First-principles data

CHCHCCHC adsorbate on Ni(111) by rev-vdW-DF2 → shortest bond from adsorbate C to surface Ni 1.83 Å, longest C-C bond length within the adsorbate 1.44 Å, longest C-H bond length within the adsorbate 1.11 Å